First-principles data

r2SCAN meta-GGA predicts that Mn at the Σ11 (113)[1-10] symmetric tilt grain boundary in fcc Cu (substituting for Cu, 3.14 solute atoms per nm²) has a nearest-neighbor Mn-Cu distance (shortest) of 2.55 angstrom, a net atomic charge of the Mn solute from Bader analysis of 0.72 e, a change in grain boundary normal expansion with respect to the clean boundary of 0.08 angstrom and a magnetic moment of the Mn impurity of 3.98 Bohr magnetons.